Formula & Symmetry & Case & Functional & Remark & Result \\
\hline
AlBAs2(11-20) & R3m & 5.5 Å thick & r2SCAN meta-GGA & doubtful & work function Φ 5.18 eV \\
HfWTi2O8 & P-4m2 & Mo_W defect, 1 of 4 replaced & r2SCAN+SOC & - & average DOS within approximately ±0.4 eV of the Fermi level 0.289 states/eV per atom \\
ordered AlAs0.5Sb0.5(11-20) & P3m1 & 10.4 Å thick & HSE06 hybrid DFT & - & CBM depth below vacuum 3.71 eV \\
ordered Ba0.8Sr0.2O & I4/m & As_O defect (next to 4 Ba and 2 Sr), 1 of 20 replaced & r2SCAN meta-GGA & - & total spin magnetic moment of the cell 0.997 μ_B; maximum site-projected spin moment 0.333 μ_B \\